## monoclinic HfO2 (P21/c), Mg on Hf's site next to Ti on Hf's site, net spin 0 μB at charge -2 and 1 μB at charge -3
DD-r2SCAN results
remark: the pair isn't bound at some charges; such values missed their lab check
photoluminescence linewidth at 0 K for recombination of a conduction-band electron with the defect in charge state -2: 0.61 eV